We ran DFT (r2SCAN) on cesium rubidium bromide (CsRbBr₆) (R-3m) and found that its density is 3.94 g/cm³, its energy above competing phases is 26 meV/atom and its cohesive energy is 2.23 eV/atom.

When NbBO4 (I41/amd) is calculated with hybrid DFT (HSE06), the theoretical least direct gap is 4.27 eV.

We ran DFT (r2SCAN) on zinc beryllium nitride (ZnBe₂N₂) (I4/mmm) and found that its hole mass in the heaviest direction is 1.18 mₑ, its holes' distance to the next band at their edge is 0.00 eV, its electrons' least distance to the next band, among the states near their edge is 3.69 eV and its holes' least distance to the next band, among the states near their edge is 0.00 eV.

When KScOF₂ (P4/mmm) is calculated with DFT (r2SCAN), the net magnetic moment is 0.00 μB/atom.

We ran r2SCAN+rVV10 on mercury zinc fluoride (Hg₂ZnF₄) (C2/c) and found that its formation energy is -1.84 eV/atom.

We ran r2SCAN+rVV10 on Cs₂NbO₃F (Amm2) and found that its density is 5.52 g/cm³, its energy above competing phases is 55 meV/atom and its cohesive energy is 5.30 eV/atom.

When Tl3Sb (R-3c) is calculated with linear response in r2SCAN, the electron-phonon coupling λ in r2SCAN is 1.22.

When zinc fluoride (ZnF₂) (Fm-3m) is calculated with r2SCAN+U, the density is 5.54 g/cm³. Experiment gives ZnF2 (tetragonal, P42/mnm) a density of 4.95 g/cm³.

When AgNO₃ (R3c) is calculated with DFT (r2SCAN), the formation energy is -0.30 eV/atom. In the lab, AgNO3 (Pbca) shows a formation enthalpy of -29.4 kcal/mol (291 K).

When cubic Laves phase CaPt₂ is calculated with DFT (r2SCAN), the share of sunlight that a flat surface absorbs is 37 %, the plasmonic quality −ε1/ε2 at 633 nm is 0.39, the reflectance at 633 nm is 59 %, the transmittance of daylight through a film 10 nm thick is 28 %, the contrast of the reflectance between polarisations at 633 nm is 0 points and the ratio of the second-greatest to the greatest of the three principal plasma energies is 1.

We ran r2SCAN+rVV10 on magnesium lead selenide (Mg₃PbSe) (R-3m) and found that its volume is 25.9 Å³/atom.

When Cs₂SiTe₃ (C2/m) is calculated with hybrid DFT (HSE06), the theoretical least direct gap is 1.95 eV.

We ran DFT (r2SCAN) on the Th-Pt-Au compound Th₆PtAu₂ (P-62m) and found that its density is 13.31 g/cm³, its energy above competing phases is 39 meV/atom, its cohesive energy is 5.91 eV/atom and its states at Fermi level is 1.10 per eV per atom.

When sodium barium aluminum hydride (NaBaAlH₆) (F-43m) is calculated with DFT (r2SCAN), the net magnetic moment is 0.00 μB/atom.

We ran DFT (PBEsol) on the Sc-Pt compound Sc₄Pt₃ (P4/mmm) and found that its density is 9.43 g/cm³ and its states at Fermi level is 1.06 per eV per atom.

We ran DFT (r2SCAN) on Pr₂Ta₂O₇Cl₂ (C2/m) and found that its formation energy is -3.27 eV/atom.